compound  symmetry  case  theory  remark  static permittivity  measured
AcInSe₂  P2₁/m, No. 11  on the lattice of AcInTe2  r²SCAN  -  36  -
Y₃ScO₆  R3̄, No. 148  +1% uniaxial strain along [11-20]  r²SCAN  -  13  -
Be₂Zn₂TeSe₃  Pm, No. 6  +1% biaxial strain in the (100) plane  r²SCAN  -  9  -
NaCuC₂  P4/mmm, No. 123  +1% uniaxial strain along [100], other dimensions held  r²SCAN  doubtful  6  -
In₂AlGaSe₆  P1, No. 1  -  PBEsol  doubtful  12  -
CsK2Cu3As2  R-3m  at 2 GPa  r²SCAN  doubtful  11  -
HfO₂  Pmn2₁, No. 31  +2.25% shear strain between [100] and [010]  PBEsol  -  21  unstrained HfO2 (phase not stated): static permittivity 24
NaInRuH₆  P312, No. 149  -  PBEsol  -  14  -